Simulation summary

- bare Cu(110) surface, ordered monolayer of the amine C18H39N (R-NH2 → RNH2*, R = octadecyl), packing density 4.46 molecules/nm², 2 per supercell: rev-vdW-DF2 (remark: not checked against measurements; a thicker slab binds a little more weakly) reaction energy per molecule (from the uncoated surface and the gas, negative if favourable) -2.25 eV, reaction energy per area (from the uncoated surface and the gas, negative if favourable) -10.1 eV/nm²
- bare Au(111) surface, ordered monolayer of the sulfonic acid C10H5F17O3S (R-SO3H → RSO3* + ½ H2, R = 1H,1H,2H,2H-perfluorodecyl), packing density 3.43 molecules/nm², 1 per supercell: rev-vdW-DF2 (remark: not checked against measurements; without the herringbone reconstruction) reaction energy per molecule (from the uncoated surface and the gas, negative if favourable) -0.83 eV, reaction energy per area (from the uncoated surface and the gas, negative if favourable) -2.9 eV/nm², work function of the uncoated surface 5.47 eV
- bare Ru(0001) surface, ordered monolayer of the carboxylic acid C7H5F9O2 (R-COOH → RCOO* + ½ H2, R = 1H,1H,2H,2H-perfluorohexyl), packing density 2.27 molecules/nm², 1 per supercell: rev-vdW-DF2 (remark: not checked against measurements) reaction energy per molecule (from the uncoated surface and the gas, negative if favourable) -1.68 eV, reaction energy per area (from the uncoated surface and the gas, negative if favourable) -3.8 eV/nm², work function of the uncoated surface 5.38 eV
- unmodified TiN (100) surface, ordered monolayer of the phosphonic acid C11H26NO3P (R-PO(OH)2 → RPO3H* + ½ H2, R = 11-aminoundecyl), packing density 4.48 molecules/nm², 2 per supercell: optB88-vdW on rev-vdW-DF2 geometries (remark: not checked against measurements) reaction energy per molecule (from the uncoated surface and the gas, negative if favourable) -4.66 eV